Calculated properties

1. OH-terminated amorphous SiO$_{2}$ (4.1 OH nm⁻²), reaction [C2H3O2]* + Ru(cymene)(chd) → [C2H3O2]Ru(cymene)* + chd (Ru(cymene)(chd) = (1,3-cyclohexadiene)(p-cymene)ruthenium) at a full inhibitor layer of acetic acid (bound by AcOH + OH* → C2H3O2* + H2O; 3.4 per nm²), less one molecule per cell,, 1.45 nm² periodic slab model: HSE06-D3(BJ)//r2SCAN+rVV10 (remark: not checked against measurements; from a constrained structure, not a true saddle; one patch of a glass that a learned potential made; the slab has a lower form; the true top may be higher) TS energy relative to separated reactants 2.40 eV, activation barrier from the adsorbed state 3.39 eV